Computed values

crystal & symmetry & case & functional & remark & result \\
\hline
Co1 Nb1 Pt2 & P4/mmm, tetragonal & - & SevenNet-0 (machine-learned potential) & - & ΔE_f -0.51 eV per atom \\
Fe2PbSi & P4/mmm & - & WC & - & magnetic moment 0.84 μB per atom \\
cubic Ba₂BiTaO₆ & - & - & PBEsol & - & volume 15.8 Å3/atom \\
FePd6Au & P4/mmm & - & optB86b-vdW & - & DOS within ~0.2 eV of E_F 0.986 states/eV per atom; spin polarisation of the electronic states near the Fermi level -27.59 %; largest on-site spin moment 3.217 Bohr magnetons \\
FeCo4In5 & P4/mmm & - & SevenNet-l3i5 (machine-learned potential) & - & shear modulus (VRH average) 26.27 GPa; Young's modulus (Voigt–Reuss–Hill average) 74.19 GPa; second-order elastic constant C11 156.0 GPa; second-order elastic constant C12 138.1 GPa; second-order elastic constant C13 133.2 GPa; second-order elastic constant C33 148.9 GPa \\
Co5 Cu7 & Cmmm, orthorhombic & - & BEEF-vdW & - & magnetic moment 0.64 μB per atom \\
Sn4GeTe5 & I4 & - & r2SCAN & - & CBM effective mass 0.17 m_0 \\
Bi1 Li5 O5 & C2/m, monoclinic & - & PBEsol & - & CBM effective mass 0.54 m_0 \\
BaTi2AlO6 & Cm & +2% uniaxial strain along [001] & PBEsol & - & volume 11.1 Å3/atom \\
YInPt2O7 & Imma & - & SevenNet-l3i5 (machine-learned potential) & - & ΔE_f -1.53 eV per atom \\
Ga1 Si1 Zr6 & P6̄m2, hexagonal & - & r2SCAN & - & ΔE_f -0.36 eV per atom \\
Fe1 Ge2 Sc2 Sn4 & I4/mmm, tetragonal & - & PBEsol & - & shear modulus (VRH average) 30.87 GPa; Young's modulus (Voigt–Reuss–Hill average) 82.31 GPa; second-order elastic constant C11 113.3 GPa; second-order elastic constant C12 64.03 GPa; second-order elastic constant C13 56.55 GPa; second-order elastic constant C33 166.2 GPa \\
UIr6Ge6 & P6/mmm & - & PBEsol+SOC & not the ground state & magnetic moment 0.12 μB per atom \\
BaAuAgGe2 & I-4m2 & - & SevenNet-0 (machine-learned potential) & without LO-TO splitting & ω_max(Γ) 154 cm⁻¹ \\
Hf2 N2 Se1 & Immm, orthorhombic & - & GLLB-SC & doubtful & CBM effective mass 0.52 m_0 \\
Ni4 Rh1 & I4/mmm, tetragonal & +2% biaxial strain in the (001) plane & PBEsol & doubtful: differences from other cells or methods may come from unequal k-meshes, smearings or other settings & MCA energy (positive for easy-axis anisotropy) 0.018 meV per atom; magnetocrystalline anisotropy energy density (positive for an easy axis) 0.257 MJ/m³ \\